Simulation summary

## monoclinic ZrO2 [P21/c], S on O's site, charge -1, spin 1/2, on the O site with 3 Zr at a mean 2.09 Å, about C1 symmetry, nucleus: Zr with 6 O at 2.15 to 2.29 Å and 1 S at 2.42 Å, with the most spin
r²SCAN on HSE06 geometries results
remark: not checked against measurements
quadrupolar coupling constant of ⁹¹Zr: 19.5 MHz